At the HSE06 on r²SCAN geometries level, InAs (F-43m) with Be on 6.25% of the In sites (1.1×10²¹ cm⁻³) (periodic array of neutral dopants, at the undoped r2SCAN+rVV10 lattice, no spin-orbit coupling) (remark: not checked against measurements) shows a band velocity relative to the undoped band's (corrected for the array's band folding, at the Fermi surface) of 0.97, a spectral weight kept by the unfolded band (at the Fermi surface) of 96 %, a share of the band on Be (at the Fermi surface) of 0.9 % and a share of the band on the replaced atom before doping (at the Fermi surface) of 1.7 %.